Computed values

Within HSE06, triclinic Hf2ZnSi [P-1, No. 2] is found to have a density of states within about 0.4 eV of the Fermi energy of 0.420 states/eV per atom.